SiTeS in P21/c; HSE06; calculated min. direct gap 2.89 eV; calculated Eg (with SOC) 2.76 eV
YSb3S6 in P21/m, no. 11; HSE06; calculated min. direct gap 1.53 eV
CdGaSbTe in R3m, no. 160; HSE06; calculated min. direct gap 0.60 eV
Ga2GeO5 in Pnnm, no. 58; r2SCAN+rVV10; formation energy from the elements -2.02 eV atom⁻¹
ilmenite-type KSbO3; r2SCAN+rVV10; magnetization M 0.00 μB/atom
Rb2Te2 in P-62m, no. 189; diffusion Monte Carlo on cohesion (with LDA's fixed nodes, against r2SCAN+rVV10); diffusion Monte Carlo correction to the cohesive energy -0.03 eV atom⁻¹
ZnMnS2 in P3m1; r2SCAN; calculated band-gap energy 2.40 eV
LiPbCl3 in Pnma, no. 62; r2SCAN; magnetization M 0.00 μB/atom
Y3RuGe2 in Pnma; r2SCAN; crystallographic density Dx 6.17 g/cc; energy relative to competing phases 46 meV atom⁻¹; E_coh per atom 5.21 eV atom⁻¹; Fermi-level density of states 0.58 per eV per atom
tetragonal TlInTe2 in I4/mcm, no. 140; a photovoltaic cell's simulation (drift-diffusion, with HSE06's gap and AMSET on r2SCAN's bands); PCE under a 638 nm laser 16.74 %; fill factor under 638 nm laser illumination 72 %; short-circuit current per unit incident power under 638 nm laser illumination 500 mA/W; Voc (638 nm laser) 0.47 V
BaMg2(PO4)2 in P-3, no. 147; AFQMC on cohesion (with the RPA's size correction); AFQMC atomization energy per atom 5.59 eV atom⁻¹; correlation fraction of the cohesive energy (E_coh^corr/E_coh) 33 %
Ba5OS4 in R-3m, no. 166; r2SCAN; crystallographic density Dx 4.54 g/cc; energy relative to competing phases 57 meV atom⁻¹; E_coh per atom 4.92 eV atom⁻¹
Ni(N2H5)2(SO4)2 in P-1, no. 2, (1 1 0)-oriented surface; r2SCAN+rVV10; surface formation energy 0.50 J/m2
Ca2IrN2 in I4/mmm, no. 139; r2SCAN; shear modulus 55 GPa; tensile modulus 139 GPa
ZrTa2C3 in Immm, no. 71; r2SCAN; shear modulus 215 GPa; tensile modulus 522 GPa
ordered Ga0.25Al0.75N in Pm, no. 6; r2SCAN; bulk modulus B 208 GPa